First-principles data

| formula | symmetry | case | theory | remark | result |
|---|---|---|---|---|---|
| ZnPt₃La₄ | Pmm2 | neutral vacancy on the Pt sublattice (site 1 of 3), cell size N_atoms = 32 | DFT-HSE06 | - | electronic DOS in a window of about ±0.4 eV centered on the Fermi energy 0.683 states/eV per atom |
| VPbO₃Cl | Pnma | (001) surface, 10.7 Å thick | DFT-PBEsol | - | electron affinity (EA) 5.46 eV |
| Pd₃Ti₂ | C2/m | substitutional In on the Ti site, 1 out of 12 | DFT-r2SCAN | - | substitution energy E_sub -0.03 eV |
| Co4AgAl5 | P4/mmm | (110) surface, 6.0 Å film | DFT-r2SCAN | - | work function Φ 4.78 eV |
| WTiO4 | P21 | (001) surface, 10.1 Å film | DFT-r2SCAN | - | theoretical direct gap Eg,dir 0.453 eV |
| Al5Ga3As6Sb2 | Cm | - | DFT-PBEsol | - | formation energy referenced to the Pm phases of Ga₄As₃Sb and Al₄As₃Sb 7.758 meV atom⁻¹ |
| CsGaS3 | P21/c | neutral Ga vacancy, 40-atom cell | DSH | - | theoretical ε(lowest unoccupied) − ε(highest occupied) 2.469 eV; total magnetic moment per cell 1 μB; largest on-site spin moment 0.508 μB |
| Sn₂Ca₆O | Fm-3m | substitutional Mn on the Sn site, 1 out of 8 | r2SCAN+rVV10 | doubtful: the moment doesn't fit the electron count, so bands are partly filled on this k-mesh | total magnetic moment per cell 5.5 μB; largest on-site spin moment 5.130 μB |
| γ-manganese dioxide | C2/m | (001) surface, 6.0 Å thick | HISS | not the ground state | largest on-site spin moment 2.772 μB |
| CdLiCsO₂ | P-1 | (010) surface, 16.9 Å thick | r2SCAN+D4 | - | electron affinity (EA) 1.97 eV |
| Sn₂WTi₇C₄P₂ | P3m1 | middle dopant pair | DFT-HSE06 | - | electronic DOS in a window of about ±0.4 eV centered on the Fermi energy 0.315 states/eV per atom |
| iron monoaluminide | Pm-3m | substitutional Ga on the Fe site, 1 out of 16 | MACE-MPA-0 (machine-learned potential) | - | substitution energy E_sub 0.92 eV |
| Nb3Ni5Sb5 | C2 | - | DFT-PBEsol | - | polycrystalline transverse sound velocity 2.813 km s⁻¹; Debye temperature (elastic) 348.8 K |
| ScZrGa4 | Imm2 | (010) surface, 13.1 Å film | r2SCAN+SOC | - | work function Φ 4.35 eV |
| Hf₈C₃As₂N₃ | P-3m1 | - | PET-MAD-S 1.6 (machine-learned potential) | - | C44 173.8 GPa; ν_VRH 0.208 |
| LaZn3Si | Fmm2 | - | DFT-HSE06 | - | electronic DOS in a window of about ±0.4 eV centered on the Fermi energy 0.217 states/eV per atom; arithmetic mean of the Voigt and Reuss shear moduli 62.74 GPa; Hill-averaged Young's modulus 149.0 GPa; ν_VRH 0.188; speed of sound (longitudinal, polycrystalline) 5.085 km s⁻¹; polycrystalline transverse sound velocity 3.154 km s⁻¹ |
| InZnRhSr | R3m | neutral In-on-Zn antisite defect, 32-atom simulation cell, with respect to the elemental phases | SOGGA11 | doubtful: it includes the strain energy of another functional's geometry | E_f 0.16 eV |
| Al₄AuPdY₂ | Amm2 | neutral Y-on-Pd antisite defect, 32-atom simulation cell, with respect to the elemental phases | rev-vdW-DF2 | doubtful: it includes the strain energy of another functional's geometry | E_f 4.05 eV |
| Co₇Nb₅Ta | R3m | substitutional Sn on the Nb site (site 5 of 5), doped with 20% tin | DFT-PBEsol | - | electronic DOS in a window of about ±0.4 eV centered on the Fermi energy 1.309 states/eV per atom; spin polarisation near the Fermi level -8.92 %; total magnetic moment per cell 1.398 μB; largest on-site spin moment 0.450 μB |
| Ag₂Ca₄CN | Amm2 | - | r2SCAN+rVV10 | - | theoretical E_gap 0.00 eV |
| Ir₄MgSr₂Ge₃ | P-4m2 | neutral vacancy on the Ir sublattice (site 1 of 3), 30-atom simulation cell, with respect to the elemental phases | DFT-PBEsol | - | E_f 1.61 eV |
| Cu₃AgPd₂ | - | (101) thin film, thickness ≈ 8 Å, indexed as {310} in the underlying cubic cell, Li substituted for the outermost Cu | DFT (LDA) | - | work function Φ 3.77 eV |
| L12 Rh₃Nb | - | substitutional Pt on the Rh site, doped with 8.33% platinum | DFT-HSE06 | - | electronic DOS in a window of about ±0.4 eV centered on the Fermi energy 0.406 states/eV per atom |
| Mn₃P | I-4 | (100) surface, 8.8 Å thick | DFT-PBEsol | doubtful | magnetization M 0.42 Bohr magnetons per atom |
| AgCo | P3m1 | (11-20) surface, 4.0 Å thick | HSE12 | doubtful: the cells may be in different spin or electronic states, so their differences needn't come from the stated change | work function Φ 3.98 eV |
| MgIn2Se4 | Fd-3m | neutral In-on-Mg antisite, 28-atom cell, from the pure elements | DFT-PBEsol | - | E_f 1.75 eV |
| CdZr | P4/nmm | - | DFT-PBEsol | - | electronic DOS in a window of about ±0.2 eV centered on the Fermi energy 0.693 states/eV per atom; Fermi-surface average of vF 4.053 10⁵ m/s |
| Bi₃CuO₆ | P2/m | (110) surface, 6.3 Å thick | DFT-HSE06 | - | E_vac − E_VBM 5.88 eV |
| hexagonal close-packed nickel | - | substitutional Ga impurity, 1 out of 36 | DFT-PBEsol | - | substitution energy E_sub -1.14 eV |
| Ga₂AuLa | R-3m | substitutional Ge on the Ga site, 1 out of 16 | DFT-r2SCAN | - | electronic DOS in a window of about ±0.4 eV centered on the Fermi energy 0.420 states/eV per atom |
| ordered MgSn₀.₅Si₀.₅P₂ | I-4 | (100) surface, 8.7 Å thick | DFT-r2SCAN | - | E_vac − E_VBM 5.09 eV |
| Pt₃RuSr₂Ge₄ | P-4m2 | neutral interstitial Pt, cell size N_atoms = 30 | DFT-PBEsol | - | electronic DOS in a window of about ±0.4 eV centered on the Fermi energy 0.399 states/eV per atom |